MgY2Se4 spinel / PET-OMat-S (machine-learned potential) / formation energy per atom -1.7 eV per atom
Ga7N4P3 in R3m / PET-OMAD-S (machine-learned potential) / formation energy per atom -0.3 eV per atom
TiSSe, 2D sheet / SevenNet-l3i5 (machine-learned potential) / formation energy per atom -1.2 eV per atom
Hf3Ge3N8 in R-3m / r2SCAN (remark: doubtful) / formation energy per atom -0.8 eV per atom